{"formula": "amorphous In-Ga-O with In:Ga = 1:1", "case": "O atom (bonded to 1 In and 2 Ga at 1.86 to 2.15 Å) (the lower in coupling of 2 such), defect-free quenched configuration #6", "xc": "DFT-r2SCAN", "remark": "such values missed their lab check; a learned potential made the glass", "quadrupole coupling C_Q of ¹⁷O [MHz]": 4.30, "field-gradient asymmetry η": 0.08}
{"formula": "amorphous InGaZnO_x (In/Ga/Zn molar ratio 10/1/1)", "case": "O atom (bonded to 2 In, 1 Ga and 1 Zn; 3.24 Å from the defect) at interstitial H (charge -1; as a hydroxyl; nearest metals In at 2.5 Å, In at 2.6 Å, In at 2.7 Å, In at 2.7 Å and In at 3.0 Å)", "xc": "HSE06 on r²SCAN geometries", "remark": "such values missed their lab check; a learned potential made the glass; it may ionize in a larger cell; metals trap two of the electrons, and in HSE06 such forms are almost never as stable as charge +1; includes a lasting rearrangement of the glass", "quadrupole coupling C_Q of ¹⁷O [MHz]": -1.16}
{"formula": "amorphous Ga-Zn oxide (Ga:Zn = 1:5)", "case": "O atom (bonded to 4 Zn; 2.83 Å from the defect) at an O vacancy (charge +2; the missing O was bonded to 4 Zn; nearest metals Zn at 2.3 Å, Zn at 2.4 Å, Zn at 2.6 Å, Zn at 3.3 Å and Zn at 3.4 Å)", "xc": "HSE06 on r²SCAN geometries", "remark": "such values missed their lab check; a learned potential made the glass; the sign means little, as η is near 1", "quadrupole coupling C_Q of ¹⁷O [MHz]": 2.33}
{"formula": "amorphous InGaZnO_x (In/Ga/Zn molar ratio 2/3/1)", "case": "O atom (bonded to 1 In and 2 Ga at 1.84 to 2.20 Å), defect-free quenched configuration #8", "xc": "HSE06 on r²SCAN geometries", "remark": "such values missed their lab check; a learned potential made the glass", "quadrupole coupling C_Q of ¹⁷O [MHz]": 6.36}
{"formula": "amorphous In-Ga-Zn oxide (In:Ga:Zn = 1:1:2)", "case": "O atom (bonded to 2 In and 2 Zn; 2.46 Å from the defect) at an O vacancy with one H 2.1 Å away (charge -1; as H on metal; the missing O was bonded to 1 Ga and 3 Zn; the metals nearest to the vacant site are Ga at 1.5 Å, Zn at 1.7 Å, Zn at 1.8 Å, Zn at 2.0 Å and Zn at 3.3 Å)", "xc": "HSE06 on r²SCAN geometries", "remark": "such values missed their lab check; a learned potential made the glass; it may ionize in a larger cell; metals trap two of the electrons, and in HSE06 such forms are almost never as stable as charge +1", "quadrupole coupling C_Q of ¹⁷O [MHz]": 1.92}
{"formula": "amorphous Ga-Zn-O with Ga:Zn = 1:2", "case": "O atom (bonded to 4 Zn; 3.93 Å from the defect) at interstitial H (charge -1; as H on metal; nearest metals Zn at 1.6 Å, Zn at 1.7 Å, Ga at 2.7 Å, Zn at 3.0 Å and Ga at 3.5 Å)", "xc": "LAK on r²SCAN geometries", "remark": "such values missed their lab check; a learned potential made the glass; usually not the lowest form at this charge; includes a lasting rearrangement of the glass", "quadrupole coupling C_Q of ¹⁷O [MHz]": 1.59}
{"formula": "amorphous In-Ga-O with In:Ga = 3:1", "case": "O atom (bonded to 2 In and 1 Ga; 2.67 Å from the defect) at interstitial H (charge -1; as H on metal; nearest metals In at 1.8 Å, Ga at 2.1 Å, In at 2.7 Å, In at 2.9 Å and In at 3.3 Å)", "xc": "DFT-r2SCAN", "remark": "such values missed their lab check; a learned potential made the glass; usually not the lowest form at this charge", "quadrupole coupling C_Q of ¹⁷O [MHz]": 4.86, "field-gradient asymmetry η": 0.34}
{"formula": "amorphous InGaZnO_x (In/Ga/Zn molar ratio 2/1/3)", "case": "O atom (bonded to 3 In and 1 Zn; 2.94 Å from the defect) at an O vacancy holding one H (charge +1; as H on metal; the missing O was bonded to 1 In and 2 Zn; nearest metals Zn at 1.8 Å, In at 2.0 Å, Zn at 2.6 Å, Zn at 3.4 Å and Zn at 3.4 Å)", "xc": "DFT-r2SCAN", "remark": "such values missed their lab check; a learned potential made the glass", "quadrupole coupling C_Q of ¹⁷O [MHz]": -2.80, "field-gradient asymmetry η": 0.51}
{"formula": "amorphous In-Ga-Zn oxide (In:Ga:Zn = 5:1:6)", "case": "O atom (bonded to 2 In, 1 Ga and 1 Zn; 3.09 Å from the defect) at an O vacancy (charge +2; the missing O was bonded to 3 In and 1 Ga; nearest metals In at 2.4 Å, In at 2.5 Å, Ga at 2.6 Å, In at 2.8 Å and Zn at 3.4 Å)", "xc": "DFT-r2SCAN", "remark": "such values missed their lab check; a learned potential made the glass; the sign means little, as η is near 1", "quadrupole coupling C_Q of ¹⁷O [MHz]": 3.37, "field-gradient asymmetry η": 0.95}
{"formula": "amorphous In-Zn-O with In:Zn = 1:2", "case": "O atom (bonded to 2 In and 2 Zn; 3.77 Å from the defect) at interstitial H (charge +1; as a hydroxyl; nearest metals Zn at 2.4 Å, Zn at 2.5 Å, Zn at 2.6 Å, In at 2.7 Å and Zn at 3.0 Å)", "xc": "DFT-r2SCAN", "remark": "such values missed their lab check; a learned potential made the glass", "quadrupole coupling C_Q of ¹⁷O [MHz]": -2.30, "field-gradient asymmetry η": 0.58}
{"formula": "amorphous Ga-Zn-O with Ga:Zn = 1:1", "case": "O atom (bonded to 1 Ga and 2 Zn at 1.82 to 1.95 Å) (the 3rd highest in coupling of 3 such), defect-free quenched configuration #5", "xc": "HSE06 on r²SCAN geometries", "remark": "such values missed their lab check; a learned potential made the glass", "quadrupole coupling C_Q of ¹⁷O [MHz]": 4.11}
{"formula": "amorphous In-Zn oxide (In:Zn = 1:1)", "case": "O atom (bonded to 4 In at 2.09 to 2.31 Å), defect-free, quenched sample 5", "xc": "HSE06 on r²SCAN geometries", "remark": "such values missed their lab check; a learned potential made the glass", "quadrupole coupling C_Q of ¹⁷O [MHz]": -3.60}
{"formula": "amorphous In-Zn oxide (In:Zn = 2:1)", "case": "O atom (bonded to 3 In; 3.44 Å from the defect) at interstitial H (charge -1; as H on metal; nearest metals Zn at 1.6 Å, Zn at 1.8 Å, Zn at 2.9 Å, In at 2.9 Å and In at 3.1 Å)", "xc": "HSE06 on r²SCAN geometries", "remark": "such values missed their lab check; a learned potential made the glass; usually not the lowest form at this charge", "quadrupole coupling C_Q of ¹⁷O [MHz]": 4.68}
{"formula": "amorphous InGaZnO_x (In/Ga/Zn molar ratio 1/3/6)", "case": "O atom (bonded to 2 Ga and 2 Zn; 3.23 Å from the defect) at an O vacancy holding one H (charge +1; as H on metal; the missing O was bonded to 4 Zn; nearest metals Zn at 1.8 Å, Zn at 2.1 Å, Zn at 2.7 Å, Zn at 2.8 Å and Ga at 3.5 Å)", "xc": "DFT-r2SCAN", "remark": "such values missed their lab check; a learned potential made the glass", "quadrupole coupling C_Q of ¹⁷O [MHz]": 3.31, "field-gradient asymmetry η": 0.72}
{"formula": "amorphous In-Ga-O with In:Ga = 2:1", "case": "O atom (bonded to 2 In and 1 Ga; 3.18 Å from the defect) at interstitial H (charge -1; as H on metal; nearest metals In at 1.8 Å, In at 2.3 Å, Ga at 2.5 Å, In at 3.2 Å and Ga at 3.5 Å)", "xc": "LAK on r²SCAN geometries", "remark": "such values missed their lab check; a learned potential made the glass; usually not the lowest form at this charge", "quadrupole coupling C_Q of ¹⁷O [MHz]": 4.16}
{"formula": "amorphous Ga-Zn-O with Ga:Zn = 5:1", "case": "O atom (bonded to 2 Ga; to 3 Ga without the defect; 1.83 Å from the defect) at interstitial H (charge +1; as a hydroxyl; nearest metals Ga at 2.4 Å, Ga at 2.5 Å, Ga at 2.7 Å, Ga at 3.1 Å and Ga at 3.4 Å)", "xc": "HSE06 on r²SCAN geometries", "remark": "such values missed their lab check; a learned potential made the glass; includes a lasting rearrangement of the glass; the sign means little, as η is near 1", "quadrupole coupling C_Q of ¹⁷O [MHz]": -5.36}
{"formula": "amorphous In-Ga oxide (In:Ga = 1:5)", "case": "O atom (bonded to 3 Ga; 2.81 Å from the defect) at an O vacancy holding two H (charge +2; as one H on metal and a hydroxyl; the missing O was bonded to 3 Ga; nearest metals Ga at 1.9 Å, Ga at 1.9 Å, Ga at 3.1 Å, Ga at 3.8 Å and Ga at 3.9 Å)", "xc": "LAK on r²SCAN geometries", "remark": "such values missed their lab check; a learned potential made the glass", "quadrupole coupling C_Q of ¹⁷O [MHz]": 5.79}
{"formula": "amorphous In-Zn oxide (In:Zn = 1:3)", "case": "O atom (bonded to 2 In and 1 Zn; to 2 In and 2 Zn without the defect; 3.33 Å from the defect) at interstitial H (charge +1; as a hydroxyl; nearest metals Zn at 2.4 Å, In at 2.5 Å, Zn at 2.5 Å, In at 2.6 Å and Zn at 3.0 Å)", "xc": "LAK on r²SCAN geometries", "remark": "such values missed their lab check; a learned potential made the glass", "quadrupole coupling C_Q of ¹⁷O [MHz]": 2.53}
{"formula": "amorphous In-Zn-O with In:Zn = 5:1", "case": "O atom (bonded to 3 In; 3.49 Å from the defect) at interstitial H (charge -1; as H on metal; nearest metals In at 1.9 Å, In at 1.9 Å, In at 2.3 Å, In at 3.0 Å and Zn at 3.6 Å)", "xc": "HSE06 on r²SCAN geometries", "remark": "such values missed their lab check; a learned potential made the glass; usually not the lowest form at this charge", "quadrupole coupling C_Q of ¹⁷O [MHz]": 5.57}
{"formula": "amorphous Ga2O3", "case": "O atom (bonded to 3 Ga at 1.86 to 1.95 Å), defect-free, quenched sample 8", "xc": "DFT-r2SCAN", "remark": "such values missed their lab check; a learned potential made the glass", "quadrupole coupling C_Q of ¹⁷O [MHz]": 6.18, "field-gradient asymmetry η": 0.49}
{"formula": "amorphous InGaZnO_x (In/Ga/Zn molar ratio 1/3/2)", "case": "O atom (bonded to 2 Ga and 1 Zn; 3.43 Å from the defect) at an O vacancy (charge +2; the missing O was bonded to 1 In, 1 Ga and 2 Zn; nearest metals Ga at 1.9 Å, Zn at 2.3 Å, Zn at 2.3 Å, In at 2.8 Å and Zn at 3.4 Å)", "xc": "LAK on r²SCAN geometries", "remark": "such values missed their lab check; a learned potential made the glass", "quadrupole coupling C_Q of ¹⁷O [MHz]": 3.78}
{"formula": "amorphous InGaZnO_x (In/Ga/Zn molar ratio 1/4/1)", "case": "O atom (bonded to 2 Ga and 1 Zn; 3.80 Å from the defect) at interstitial H (charge -1; as a hydroxyl; nearest metals Zn at 2.4 Å, Ga at 2.5 Å, In at 2.6 Å, Zn at 2.7 Å and Zn at 2.7 Å)", "xc": "LAK on r²SCAN geometries", "remark": "such values missed their lab check; a learned potential made the glass; it may ionize in a larger cell; metals trap two of the electrons, and in HSE06 such forms are almost never as stable as charge +1", "quadrupole coupling C_Q of ¹⁷O [MHz]": 4.18}
{"formula": "amorphous InGaZnO_x (In/Ga/Zn molar ratio 2/1/2)", "case": "O atom (bonded to 2 In and 1 Ga; 3.10 Å from the defect) at an O vacancy holding two H (charge +2; as one H on metal and a hydroxyl; the missing O was bonded to 1 In, 1 Ga and 1 Zn; nearest metals Ga at 1.7 Å, In at 2.3 Å, Zn at 2.4 Å, In at 3.3 Å and Zn at 3.4 Å)", "xc": "LAK on r²SCAN geometries", "remark": "such values missed their lab check; a learned potential made the glass", "quadrupole coupling C_Q of ¹⁷O [MHz]": 4.78}
{"formula": "amorphous In2O3", "case": "O atom (bonded to 3 In at 1.99 to 2.13 Å), defect-free quenched configuration #5", "xc": "DFT-r2SCAN", "remark": "such values missed their lab check; a learned potential made the glass", "quadrupole coupling C_Q of ¹⁷O [MHz]": 3.67, "field-gradient asymmetry η": 0.56}
{"formula": "amorphous In-Ga-Zn oxide (In:Ga:Zn = 3:1:1)", "case": "O atom (bonded to 1 In, 1 Ga and 1 Zn; 2.92 Å from the defect) at an O vacancy (charge 0; the missing O was bonded to 4 In; nearest metals In at 1.8 Å, In at 2.1 Å, In at 2.4 Å, In at 2.6 Å and In at 3.8 Å)", "xc": "HSE06 on r²SCAN geometries", "remark": "such values missed their lab check; a learned potential made the glass", "quadrupole coupling C_Q of ¹⁷O [MHz]": 4.82}
{"formula": "amorphous InGaZnO4", "case": "O atom (bonded to 1 In, 1 Ga and 1 Zn; 2.87 Å from the defect) at an O vacancy with one H 3.5 Å away (charge -1; as H on metal; the missing O was bonded to 3 In and 1 Ga; the metals nearest to the vacant site are In at 1.6 Å, In at 1.8 Å, In at 2.2 Å, Zn at 3.5 Å and Ga at 3.6 Å)", "xc": "HSE06 on r²SCAN geometries", "remark": "such values missed their lab check; a learned potential made the glass; metals trap two of the electrons, and in HSE06 such forms are almost never as stable as charge +1", "quadrupole coupling C_Q of ¹⁷O [MHz]": 4.10}
{"formula": "amorphous InGaZnO_x (In/Ga/Zn molar ratio 3/2/1)", "case": "O atom (bonded to 2 Ga and 1 Zn; to 2 Ga and 2 Zn without the defect; 3.31 Å from the defect) at interstitial H (charge +1; as a hydroxyl; nearest metals Zn at 2.4 Å, In at 2.6 Å, Zn at 2.8 Å, Ga at 3.2 Å and Ga at 3.4 Å)", "xc": "HSE06 on r²SCAN geometries", "remark": "such values missed their lab check; a learned potential made the glass", "quadrupole coupling C_Q of ¹⁷O [MHz]": -4.94}
{"formula": "amorphous In-Ga-O with In:Ga = 1:2", "case": "O atom (bonded to 3 Ga at 1.87 to 1.93 Å), defect-free quenched configuration #3", "xc": "HSE06 on r²SCAN geometries", "remark": "such values missed their lab check; a learned potential made the glass", "quadrupole coupling C_Q of ¹⁷O [MHz]": 5.86}
{"formula": "amorphous In-Ga-Zn oxide (In:Ga:Zn = 1:2:1)", "case": "O atom (bonded to 1 In, 1 Ga and 1 Zn; 2.90 Å from the defect) at an O vacancy (charge 0; the missing O was bonded to 1 In and 2 Ga; nearest metals Ga at 1.5 Å, Ga at 1.6 Å, In at 2.3 Å, Zn at 2.9 Å and Zn at 2.9 Å)", "xc": "HSE06 on r²SCAN geometries", "remark": "such values missed their lab check; a learned potential made the glass", "quadrupole coupling C_Q of ¹⁷O [MHz]": 3.40}
{"formula": "amorphous InGaZnO_x (In/Ga/Zn molar ratio 2/1/1)", "case": "O atom (bonded to 1 In and 2 Zn; 3.15 Å from the defect) at an O vacancy holding one H (charge -1; as H on metal; the missing O was bonded to 1 Ga and 2 Zn; nearest metals Zn at 1.6 Å, Ga at 1.6 Å, Zn at 2.6 Å, Zn at 2.7 Å and Zn at 3.4 Å)", "xc": "LAK on r²SCAN geometries", "remark": "such values missed their lab check; a learned potential made the glass; it may ionize in a larger cell; metals trap two of the electrons, and in HSE06 such forms are almost never as stable as charge +1", "quadrupole coupling C_Q of ¹⁷O [MHz]": 3.69}
{"formula": "amorphous Ga-Zn oxide (Ga:Zn = 2:1)", "case": "O atom (bonded to 1 Ga and 2 Zn; 3.98 Å from the defect) at an O vacancy holding two H (charge +2; as one H on metal and a hydroxyl; the missing O was bonded to 2 Ga and 2 Zn; nearest metals Ga at 1.9 Å, Zn at 1.9 Å, Ga at 2.4 Å, Zn at 2.5 Å and Zn at 3.3 Å)", "xc": "HSE06 on r²SCAN geometries", "remark": "such values missed their lab check; a learned potential made the glass", "quadrupole coupling C_Q of ¹⁷O [MHz]": -3.48}
{"formula": "amorphous In-Ga-Zn oxide (In:Ga:Zn = 1:1:4)", "case": "O atom (bonded to 2 In, 1 Ga and 1 Zn; 2.96 Å from the defect) at an O vacancy holding two H (charge +2; as one H on metal and a hydroxyl; the missing O was bonded to 2 In and 2 Zn; nearest metals In at 1.9 Å, Zn at 2.1 Å, Zn at 2.2 Å, Ga at 3.1 Å and In at 3.2 Å)", "xc": "DFT-r2SCAN", "remark": "such values missed their lab check; a learned potential made the glass", "quadrupole coupling C_Q of ¹⁷O [MHz]": -2.39, "field-gradient asymmetry η": 0.21}